DFT results

## CoPd (space group Fd-3m)
DFT (PBE) results
energy of formation: 0.10 eV per atom

## Pb2SiN4 (space group Pm)
PW91 results
remark: doubtful: it includes the strain energy of another functional's geometry
energy of formation: 0.59 eV per atom

## Li₃EuAl₈ (space group #65)
PBE+U results
energy of formation: -0.10 eV per atom

## MgCdZn₂O₄ (space group #8)
PBE+D3(BJ) results
energy of formation: -1.59 eV per atom

## ordered In₀.₅Ga₀.₅As (space group #156)
DFT (PBEsol) results
energy of formation: -0.22 eV per atom

## Sr2ScTaO6 (space group R-3)
DFT (PBEsol) results
energy of formation: -3.32 eV per atom

## CaIn₂Si₂ (space group #99)
TPSS results
remark: doubtful: it includes the strain energy of another functional's geometry
energy of formation: 0.06 eV per atom

## HfZrTi₂Si₄ (space group #47)
DFT (PBE) results
remark: doubtful: it includes the strain energy of another functional's geometry
energy of formation: -0.48 eV per atom

## NaLiTa₂O₆ (space group #225)
DFT (PBE) results
energy of formation: -2.68 eV per atom

## Sn₂N₂S (space group #194)
DFT (PBE) results
remark: doubtful: it includes the strain energy of another functional's geometry
energy of formation: 0.28 eV per atom

## Fe2Pt2Ni (space group I4mm)
DFT (PBEsol) results
energy of formation: -0.05 eV per atom

## Sr₃Ti₂CrO₉ (space group #65)
PBE+U results
energy of formation: -3.23 eV per atom